Simulation summary

When an In atom (bonded to 5 O; 3.49 Å from the defect) at an O vacancy (charge 0; the missing O was bonded to 2 In and 1 Ga; nearest metals In at 2.4 Å, In at 2.5 Å, Ga at 3.1 Å, Ga at 3.4 Å and In at 3.5 Å) in low-density amorphous structure of InGaZnO$_{4}$ at 5.24 grams per cubic centimetre is calculated with DFT-r2SCAN (remark: not checked against measurements; a learned potential made the glass; with the core hole its sign may differ), the In 1s BE shift (initial state only) vs. mean In BE of the defect-free film is 0.53 eV and the initial-state contribution to the In 1s binding energy shift, referenced to the same atom with no defect present is 0.25 eV.